Simulation summary

ErNi3Si2 in P6/mmm; DFT-HSE06 (remark: doubtful: the cells may be in different spin or electronic states, so their differences needn't come from the stated change); mean density of states in a window of roughly ±0.4 eV centred on EF 0.683 states/eV per atom
Si4C3Ge in Pm, neutral Si vacancy (site 4 of 8), 32-atom cell; DFT (LDA); mean density of states in a window of roughly ±0.4 eV centred on EF 0.134 states/eV per atom
Si2C in I-4m2, As substituting for Si (next to 4 C), 1 in 20; DFT-PBEsol; substitution energy E_sub 2.95 eV
Mg5IrPt4 in P4/mmm, neutral Ir vacancy, 40-atom cell, from the pure elements; DFT-PBEsol; E_f 0.39 eV
MgBe2N2(10-11) surface in P-3m1, no. 164, d_slab = 9.1 Å; HISS; ionization potential 5.05 eV
La8CoPd3 in R-3m, no. 166; MACE-MPA-0 (machine-learned potential) (remark: doubtful: it relaxed to a cell whose proportions differ from the given one's by over 8%); ΔEf -0.39 eV atom⁻¹
Mg2NiCu3 in R-3m, no. 166, neutral magnesium monovacancy, 24-atom supercell; rMS-RPBEl; mean density of states in a window of roughly ±0.4 eV centred on EF 0.426 states/eV per atom
IrGeP in Pmn21, no. 31, neutral germanium on the phosphorus site, 24 atoms per supercell, pure elements as reference; r2SCAN-L (remark: doubtful: it includes the strain energy of another functional's geometry); E_f 1.14 eV
Ba3Pd7In2(100) surface in C2/m, no. 12, d_slab = 4.7 Å; r2SCAN+SOC; work function 2.92 eV
YCd2BiO6 in R3, no. 146, titanium on the bismuth site, site fraction 1/4; MS1 (remark: doubtful: it includes the strain energy of another functional's geometry); substitution energy E_sub -5.15 eV
CaZn2P2(10-11) surface in P-3m1, no. 164, d_slab = 9.2 Å; HSE06@PBE; calculated direct gap Eg,dir 1.820 eV
TaMoSe4, neutral molybdenum on the tantalum site in a sheet, 36-atom supercell; DFT-r2SCAN; work function 5.59 eV
TlCuBiCl6 in C2, (100) surface, 13.8 Å film; DFT (LDA) (remark: doubtful: it includes the strain energy of another functional's geometry); γ_surf 0.30 J/m^2
Pb4Se3Te in Fmmm, no. 69; PET-OMat-S (machine-learned potential); volume 31.4 Å3/atom
KTaO3 in C2/c, (110) surface, 7.8 Å film; HISS; calculated E_gap 5.68 eV [experiment: bulk KTaO3 (perovskite, Pm-3m): band gap = 3.5 eV (approximate)]
Rb3O4F(110) surface in I4/mmm, no. 139, d_slab = 11.4 Å; DFT-PBEsol; work function 3.67 eV
InCu3Ni2Sn2 in C2/m; OFR2; calculated E_gap 0.00 eV
La3AuGa2(110) surface in P4/mmm, no. 123, d_slab = 10.6 Å; rMS-RPBEl (remark: doubtful: it includes the strain energy of another functional's geometry); γ_surf 0.73 J/m^2
La3Co2Ga3 in C2/m, (010) surface, 8.7 Å film; DFT-r2SCAN; work function 3.28 eV
LaYPd2In4 in Amm2; DFT-HSE06; calculated E_gap 0.00 eV
A15 Nb3Ge; revTPSS (remark: doubtful: the average over energy may be far from the value at the Fermi level itself, and can even change the other way); mean density of states in a window of roughly ±0.4 eV centred on EF 1.110 states/eV per atom
CoAs2O6(10-11) surface in P-31m, no. 162, d_slab = 6.1 Å; HISS (remark: not the ground state); maximum atom-resolved spin moment 2.720 μB
ZrSe2Br2 in C2/m, no. 12, neutral selenium self-interstitial, 30-atom supercell; r2SCAN+D3(BJ); greatest distance moved by any host atom 0.544 Å
Fe4CoPt3(100) surface in I4/mmm, no. 139, d_slab = 5.6 Å; DFT-HSE06 (remark: doubtful: the cells may be in different spin or electronic states, so their differences needn't come from the stated change); magnetic moment 2.07 Bohr magnetons per atom